| compound | symmetry | functional | result | measured |
|---|---|---|---|---|
| rhombohedral InF3 | R-3c | r2SCAN meta-GGA | crystallographic density D_x 4.82 g cm⁻³; energy relative to competing phases -919 meV/atom; crystal binding energy relative to isolated atoms 4.06 eV per atom | density = 4.39 g/cm³ (hexagonal, 298 K), cohesive energy = 4.31 eV per atom (heats of formation) |
| BaZn2PF3 | P4mm | r2SCAN meta-GGA | crystallographic density D_x 4.87 g cm⁻³; energy relative to competing phases 143 meV/atom; crystal binding energy relative to isolated atoms 3.89 eV per atom | - |
| trigonal Li2VCl6 | P-31m | r2SCAN meta-GGA | crystallographic density D_x 2.58 g cm⁻³; energy relative to competing phases 76 meV/atom; crystal binding energy relative to isolated atoms 3.36 eV per atom | - |
| hexagonal LuIr3Si2 | P6/mmm | r2SCAN meta-GGA | crystallographic density D_x 14.07 g cm⁻³; energy relative to competing phases 94 meV/atom; crystal binding energy relative to isolated atoms 6.78 eV per atom; N(E_F) 0.30 per eV per atom | - |
| rhombohedral MgSnS3 | R-3 | r²SCAN+rVV10 | crystallographic density D_x 3.81 g cm⁻³; energy relative to competing phases 45 meV/atom; crystal binding energy relative to isolated atoms 3.85 eV per atom | - |
| Ge2TeO6 | P-31m | r2SCAN meta-GGA | crystallographic density D_x 6.22 g cm⁻³; energy relative to competing phases 114 meV/atom; crystal binding energy relative to isolated atoms 4.46 eV per atom | - |
| orthorhombic SbSeI | Pnma | r²SCAN+rVV10 | crystallographic density D_x 5.35 g cm⁻³; crystal binding energy relative to isolated atoms 2.64 eV per atom | density = 5.88 g/cm³ (298 K, X-ray) |
| tetragonal YC2 | I4/mmm | r2SCAN meta-GGA | crystallographic density D_x 4.49 g cm⁻³; crystal binding energy relative to isolated atoms 6.81 eV per atom; N(E_F) 0.247 per eV per atom | density = 4.528 g/cm³ (CaC2 type), cohesive energy = 6.81 eV per atom (tetragonal, atomization energy from thermochemical data at 298 K) |
| Li3LaSbAs | P2/m | r2SCAN meta-GGA | crystallographic density D_x 4.64 g cm⁻³; energy relative to competing phases 19 meV/atom; crystal binding energy relative to isolated atoms 3.44 eV per atom | - |
| cubic Ta2WRe | Fm-3m | r2SCAN meta-GGA | crystallographic density D_x 18.45 g cm⁻³; energy relative to competing phases 16 meV/atom; crystal binding energy relative to isolated atoms 8.17 eV per atom; N(E_F) 0.42 per eV per atom | - |
| tetragonal Tl4OBr2 | I4/mmm | r2SCAN meta-GGA | crystallographic density D_x 6.85 g cm⁻³; energy relative to competing phases 141 meV/atom | - |
| CaSi2H4I2 | C2/m | rev-vdW-DF2 | crystallographic density D_x 3.05 g cm⁻³; energy relative to competing phases 50 meV/atom | - |
| tetragonal CaZn12 | I4/mmm | r2SCAN meta-GGA | crystallographic density D_x 6.86 g cm⁻³; crystal binding energy relative to isolated atoms 1.67 eV per atom; N(E_F) 0.223 per eV per atom | - |
| hexagonal Y3BN3F3 | P63/m | r2SCAN meta-GGA | crystallographic density D_x 5.04 g cm⁻³; energy relative to competing phases -8 meV/atom; crystal binding energy relative to isolated atoms 6.42 eV per atom | - |
| Ba7PbCl16 | Fm-3m | r²SCAN+rVV10 | crystallographic density D_x 3.78 g cm⁻³; energy relative to competing phases 21 meV/atom; crystal binding energy relative to isolated atoms 4.47 eV per atom | - |
| rhombohedral CaHgO2 | R-3m | r2SCAN meta-GGA | crystallographic density D_x 6.56 g cm⁻³; energy relative to competing phases -110 meV/atom; crystal binding energy relative to isolated atoms 3.98 eV per atom | - |
| tetragonal Li3PdTl2 | P4/mmm | r2SCAN meta-GGA | crystallographic density D_x 8.36 g cm⁻³; crystal binding energy relative to isolated atoms 2.47 eV per atom; N(E_F) 0.30 per eV per atom | - |
| tetragonal KLiAl2Te4 | I-4 | r2SCAN meta-GGA | crystallographic density D_x 3.75 g cm⁻³; energy relative to competing phases 76 meV/atom; crystal binding energy relative to isolated atoms 3.17 eV per atom | - |
| Pb3Bi | Cmcm | r2SCAN meta-GGA | crystallographic density D_x 10.78 g cm⁻³; energy relative to competing phases 18 meV/atom; crystal binding energy relative to isolated atoms 2.67 eV per atom; N(E_F) 0.51 per eV per atom | - |
| tetragonal LiMgPt3Zn | P4mm | r2SCAN meta-GGA | crystallographic density D_x 13.35 g cm⁻³; energy relative to competing phases 40 meV/atom; crystal binding energy relative to isolated atoms 4.32 eV per atom; N(E_F) 0.247 per eV per atom | - |
| orthorhombic NbO2F | Pma2 | r2SCAN meta-GGA | crystallographic density D_x 3.97 g cm⁻³; crystal binding energy relative to isolated atoms 6.31 eV per atom | NbO2F (cubic, Pm-3m): density = 4 g/cm³ (298 K) |
| LaYCF | P-3m1 | r2SCAN meta-GGA | crystallographic density D_x 5.74 g cm⁻³; energy relative to competing phases 39 meV/atom; crystal binding energy relative to isolated atoms 5.87 eV per atom; N(E_F) 0.39 per eV per atom | - |
| orthorhombic BaPtP2 | Cmcm | r²SCAN+rVV10 | crystallographic density D_x 6.93 g cm⁻³; energy relative to competing phases 46 meV/atom; crystal binding energy relative to isolated atoms 4.90 eV per atom; N(E_F) 0.11 per eV per atom | - |
| trigonal NHF6 | P3m1 | r²SCAN+rVV10 | crystallographic density D_x 2.14 g cm⁻³; crystal binding energy relative to isolated atoms 2.28 eV per atom | - |